| formula | symmetry | case | functional | result |
|---|---|---|---|---|
| Hf2CSi | Pmmn | at 12 GPa | PBEsol | average DOS within approximately ±0.2 eV of the Fermi level 0.235 states/eV per atom |
| molybdenum niobium nitride MoNbN2 | P-6m2 | - | PBEsol | average DOS within approximately ±0.2 eV of the Fermi level 0.441 states/eV per atom; average Fermi velocity 4.042 10⁵ m/s |